Relaxed structures from a DFT study of the etch step *In + *AsH2 + HBr(g) → *In-Br + AsH3(g) (HBr turning AsH2 into AsH3; once the site has reacted with 2 HBr) on bare InAs(110)

They can include metastable forms, forms that only their symmetry keeps from distorting, and reference structures, such as a clean host or a free molecule. Many lattices were held, and may come from another functional. Learned potentials proposed many of the starting structures, and made any amorphous part.

A slab (30 As, 3 Br, 3 H and 30 In atoms), relaxed in r2SCAN+rVV10 with the first 24 atoms held:
66
Lattice="12.9027 0 0 0 12.1648 0 0 0 25" pbc="T T F"
As 2.15 1.718 6.001
As 6.451 1.719 6
As 10.752 1.718 6.001
As 2.151 7.801 6
As 6.451 7.801 6
As 10.752 7.801 6
In 0 0.429 6.724
In 4.301 0.43 6.723
In 8.601 0.43 6.723
In 0 6.512 6.723
In 4.301 6.512 6.723
In 8.602 6.512 6.723
In 2.15 3.001 8.326
In 6.451 3 8.326
In 10.753 3.001 8.326
In 2.151 9.083 8.326
In 6.451 9.083 8.326
In 10.752 9.083 8.326
As 0 4.536 8.421
As 4.301 4.535 8.42
As 8.602 4.535 8.42
As 0 10.617 8.421
As 4.301 10.618 8.421
As 8.602 10.618 8.421
As 6.461 1.441 10.528
As 2.14 1.524 10.549
As 10.769 1.499 10.516
In 8.593 6.145 10.529
As 2.116 7.631 10.545
As 10.782 7.631 10.55
In 12.901 6.043 10.575
In 4.292 6.13 10.551
As 6.447 7.698 10.617
In 0.012 12.11 10.594
In 4.256 12.133 10.588
In 8.666 12.09 10.646
In 6.385 3.243 12.405
As 8.613 4.543 12.625
In 10.704 2.916 12.726
As 12.869 4.456 12.672
As 4.18 4.578 12.697
As 4.323 10.548 12.686
In 2.11 2.906 12.802
In 10.809 9.048 12.802
In 2.096 9.052 12.787
As 0.011 10.702 12.791
As 8.693 10.644 12.858
In 6.538 9.083 12.953
In 12.865 6.424 14.369
In 8.565 6.461 14.386
In 4.26 6.555 14.429
In 12.858 0.419 14.723
In 3.545 11.846 14.774
As 10.757 1.95 15.125
As 6.401 2.199 15.059
As 10.722 7.698 15.105
As 2.066 7.772 15.121
In 9.53 11.83 15.113
As 2.169 1.787 15.196
As 6.444 7.722 15.226
H 6.225 0.796 15.605
H 7.666 2.512 15.817
H 5.42 2.904 15.957
Br 11.794 10.809 16.46
Br 7.813 11.145 16.819
Br 4.026 10.565 16.864

A slab (30 As, 3 Br, 3 H and 30 In atoms), relaxed in r2SCAN+rVV10 with the first 24 atoms held:
66
Lattice="12.9027 0 0 0 12.1648 0 0 0 25" pbc="T T F"
As 2.15 1.718 6.001
As 6.451 1.719 6
As 10.752 1.718 6.001
As 2.151 7.801 6
As 6.451 7.801 6
As 10.752 7.801 6
In 0 0.429 6.724
In 4.301 0.43 6.723
In 8.601 0.43 6.723
In 0 6.512 6.723
In 4.301 6.512 6.723
In 8.602 6.512 6.723
In 2.15 3.001 8.326
In 6.451 3 8.326
In 10.753 3.001 8.326
In 2.151 9.083 8.326
In 6.451 9.083 8.326
In 10.752 9.083 8.326
As 0 4.536 8.421
As 4.301 4.535 8.42
As 8.602 4.535 8.42
As 0 10.617 8.421
As 4.301 10.618 8.421
As 8.602 10.618 8.421
As 6.452 1.514 10.534
As 10.769 7.602 10.534
In 8.629 0.003 10.567
As 2.152 1.534 10.556
As 10.776 1.527 10.55
In 0.01 6.046 10.578
In 4.288 6.107 10.559
In 8.596 6.087 10.571
As 2.127 7.636 10.558
As 6.45 7.653 10.595
In 0.018 12.128 10.589
In 4.283 12.142 10.589
In 6.465 3.152 12.593
As 0.007 4.486 12.701
As 4.263 4.569 12.707
As 8.658 4.553 12.731
As 4.282 10.627 12.726
As 8.588 10.575 12.661
In 2.167 2.948 12.806
In 10.762 2.941 12.787
In 10.756 9.023 12.766
In 2.155 9.061 12.81
As 12.896 10.617 12.759
In 6.407 9.06 12.889
In 0.036 0.459 14.447
In 0.002 6.477 14.381
In 4.285 6.532 14.444
In 8.591 6.529 14.453
In 9.293 11.933 14.735
As 6.051 1.649 14.759
In 3.93 12.106 14.867
As 2.116 7.793 15.145
As 10.774 7.795 15.119
As 2.119 1.782 15.176
As 10.805 1.778 15.177
As 6.44 7.788 15.214
H 7.365 1.071 15.256
H 5.925 2.645 15.884
Br 8.537 10.759 16.846
Br 4.261 10.632 16.874
H 8.313 0.758 17.838
Br 8.212 2.15 18.222

A slab (30 As, 3 Br, 3 H and 30 In atoms), relaxed in r2SCAN+rVV10 with the first 24 atoms held:
66
Lattice="12.9027 0 0 0 12.1648 0 0 0 25" pbc="T T F"
As 2.15 1.718 6.001
As 6.451 1.719 6
As 10.752 1.718 6.001
As 2.151 7.801 6
As 6.451 7.801 6
As 10.752 7.801 6
In 0 0.429 6.724
In 4.301 0.43 6.723
In 8.601 0.43 6.723
In 0 6.512 6.723
In 4.301 6.512 6.723
In 8.602 6.512 6.723
In 2.15 3.001 8.326
In 6.451 3 8.326
In 10.753 3.001 8.326
In 2.151 9.083 8.326
In 6.451 9.083 8.326
In 10.752 9.083 8.326
As 0 4.536 8.421
As 4.301 4.535 8.42
As 8.602 4.535 8.42
As 0 10.617 8.421
As 4.301 10.618 8.421
As 8.602 10.618 8.421
As 6.451 1.502 10.533
In 8.629 6.116 10.549
As 2.113 7.606 10.534
As 2.124 1.532 10.555
As 10.766 1.541 10.563
In 12.891 6.029 10.589
In 4.288 6.104 10.557
As 6.454 7.648 10.584
As 10.786 7.64 10.563
In 12.892 12.121 10.595
In 4.262 12.161 10.579
In 8.637 12.151 10.583
In 6.436 3.253 12.502
As 0.012 4.503 12.747
As 8.686 4.549 12.672
As 4.204 4.555 12.698
As 4.253 10.526 12.657
As 8.626 10.578 12.705
In 2.122 2.889 12.828
In 10.791 2.917 12.835
In 2.05 9.026 12.767
In 10.818 9.074 12.813
As 0.001 10.698 12.78
In 6.456 9.049 12.872
H 5.736 0.468 14.2
In 4.273 6.527 14.411
In 8.631 6.504 14.392
In 12.898 6.501 14.44
As 6.749 1.545 14.55
In 9.021 0.084 14.655
In 3.618 11.934 14.736
In 12.901 0.215 14.871
As 2.138 7.82 15.141
As 2.137 1.774 15.211
As 10.828 1.796 15.218
As 6.46 7.728 15.164
As 10.753 7.802 15.152
H 6.162 1.948 15.88
H 6.762 10.854 16.74
Br 0.057 10.669 16.769
Br 4.792 10.907 16.838
Br 8.293 10.769 16.919

A slab (29 As, 3 Br and 30 In atoms), relaxed in r2SCAN+rVV10 with the first 24 atoms held:
62
Lattice="12.9027 0 0 0 12.1648 0 0 0 25" pbc="T T F"
As 2.15 1.718 6.001
As 6.451 1.719 6
As 10.752 1.718 6.001
As 2.151 7.801 6
As 6.451 7.801 6
As 10.752 7.801 6
In 0 0.429 6.724
In 4.301 0.43 6.723
In 8.601 0.43 6.723
In 0 6.512 6.723
In 4.301 6.512 6.723
In 8.602 6.512 6.723
In 2.15 3.001 8.326
In 6.451 3 8.326
In 10.753 3.001 8.326
In 2.151 9.083 8.326
In 6.451 9.083 8.326
In 10.752 9.083 8.326
As 0 4.536 8.421
As 4.301 4.535 8.42
As 8.602 4.535 8.42
As 0 10.617 8.421
As 4.301 10.618 8.421
As 8.602 10.618 8.421
As 6.439 1.473 10.507
As 2.125 1.541 10.551
As 10.769 1.538 10.562
In 0.004 6.054 10.582
In 4.284 6.092 10.573
In 8.613 6.108 10.559
As 2.132 7.635 10.567
As 6.446 7.648 10.589
As 10.774 7.636 10.564
In 0 12.121 10.594
In 4.241 12.142 10.583
In 8.635 12.154 10.564
In 6.454 3.21 12.454
As 0.041 4.525 12.738
As 4.235 4.529 12.723
As 8.673 4.534 12.691
As 8.584 10.525 12.664
As 4.257 10.627 12.717
In 2.133 2.884 12.836
In 10.816 2.973 12.798
In 2.095 9.082 12.813
In 10.832 9.068 12.818
As 12.901 10.704 12.779
In 6.361 9.049 12.882
In 9.073 0.223 14.337
In 0.007 6.516 14.443
In 4.283 6.511 14.44
In 8.606 6.507 14.402
Br 6.559 1.506 14.638
In 3.878 12.104 14.842
In 0.027 0.214 14.874
As 10.744 7.794 15.145
As 2.137 1.795 15.208
As 10.806 1.83 15.2
As 2.15 7.818 15.159
As 6.457 7.753 15.182
Br 12.862 10.665 16.75
Br 4.861 10.89 16.795

A slab (29 As, 3 Br and 30 In atoms), relaxed in r2SCAN+rVV10 with the first 24 atoms held:
62
Lattice="12.9027 0 0 0 12.1648 0 0 0 25" pbc="T T F"
As 2.15 1.718 6.001
As 6.451 1.719 6
As 10.752 1.718 6.001
As 2.151 7.801 6
As 6.451 7.801 6
As 10.752 7.801 6
In 0 0.429 6.724
In 4.301 0.43 6.723
In 8.601 0.43 6.723
In 0 6.512 6.723
In 4.301 6.512 6.723
In 8.602 6.512 6.723
In 2.15 3.001 8.326
In 6.451 3 8.326
In 10.753 3.001 8.326
In 2.151 9.083 8.326
In 6.451 9.083 8.326
In 10.752 9.083 8.326
As 0 4.536 8.421
As 4.301 4.535 8.42
As 8.602 4.535 8.42
As 0 10.617 8.421
As 4.301 10.618 8.421
As 8.602 10.618 8.421
As 6.446 1.458 10.503
As 10.775 1.499 10.519
In 8.581 6.135 10.532
As 2.143 1.532 10.562
In 0.036 6.089 10.552
In 4.29 6.095 10.58
As 10.775 7.627 10.553
As 2.152 7.666 10.574
As 6.437 7.686 10.607
In 0.024 12.11 10.603
In 4.257 12.13 10.581
In 8.637 12.125 10.609
In 6.395 3.134 12.497
In 10.759 3.048 12.643
As 0.046 4.505 12.644
As 8.584 4.525 12.614
As 4.216 4.532 12.736
As 4.287 10.632 12.728
In 2.127 2.878 12.849
In 10.818 9.014 12.827
In 2.12 9.102 12.834
As 8.641 10.563 12.769
As 12.89 10.693 12.807
In 6.411 9.074 12.927
In 0.011 6.435 14.383
In 8.579 6.432 14.373
In 4.286 6.52 14.449
In 9.5 0.001 14.609
In 12.854 0.401 14.73
Br 6.459 1.497 14.658
In 3.996 0.004 14.822
As 10.826 2.109 15.062
As 10.741 7.661 15.116
As 2.114 7.781 15.145
As 2.144 1.763 15.246
As 6.472 7.726 15.201
Br 11.296 10.927 16.376
Br 4.784 10.849 16.809
